DFT results

- clean W(100), one impact of a neutral 25 eV He atom, incident along the normal, on a line that passes 1.36 Å from W at the top and 1.23 Å from W 1.5 Å below the top, slab at 0 K: r2SCAN molecular dynamics (remark: not checked against measurements; the slab is thin for this impact; one trajectory, not a mean) kinetic energy of the transmitted He 21.70 eV, share of its energy that the transmitted He keeps 86.8 %, exit angle of the transmitted He (from the normal) 26 degrees, scattering angle of the transmitted He (from its incident direction) 26 degrees